Simulation summary

HSE06 hybrid DFT gives caesium manganate (Pnma) a sizes of the largest moments within atomic spheres (Mn) of 0.82 μB.

HSE06 hybrid DFT gives the sodium osmium nitride Na$_{4}$OsN$_{3}$ (Cc) a sizes of the largest moments within atomic spheres (N) of 0.27 μB and a sizes of the largest moments within atomic spheres (Os) of 0.26 μB.

HSE06 hybrid DFT predicts that the nickel palladium gallium fluoride NiPdGaF$_{6}$ (C2/c) has a sizes of the largest moments within atomic spheres (Ni) of 1.75 μB and a sizes of the largest moments within atomic spheres (Pd) of 0.83 μB.

HSE06 hybrid DFT predicts that Cu$_{2}$OF$_{2}$ (Ibam) has a sizes of the largest moments within atomic spheres (Cu) of 0.77 μB and a sizes of the largest moments within atomic spheres (O) of 0.34 μB.

HSE06 hybrid DFT gives V$_{2}$O$_{2}$(AsO$_{4}$) (P2$_{1}$2$_{1}$2$_{1}$) a sizes of the largest moments within atomic spheres (V) of 1.46 μB and a sizes of the largest moments within atomic spheres (O) of 0.14 μB.

HSE06 hybrid DFT gives the barium terbium manganese oxide BaTbMn$_{2}$O$_{6}$ (P2$_{1}$/c) (remark: 4f moments left out) a sizes of the largest moments within atomic spheres (Mn) of 3.12 μB.

HSE06 hybrid DFT predicts that C$_{3}$H$_{5}$F$_{5}$N$_{2}$O$_{2}$V$_{2}$ (P2$_{1}$) has a sizes of the largest moments within atomic spheres (V) of 0.73 μB and a sizes of the largest moments within atomic spheres (O) of 0.12 μB.

HSE06 hybrid DFT gives NiFe$_{3}$Sb$_{2}$(PO$_{4}$)$_{6}$ (R3) a sizes of the largest moments within atomic spheres (Fe) of 4.06 μB, a sizes of the largest moments within atomic spheres (Ni) of 1.74 μB, a sizes of the largest moments within atomic spheres (Sb) of 0.15 μB and a sizes of the largest moments within atomic spheres (O) of 0.14 μB.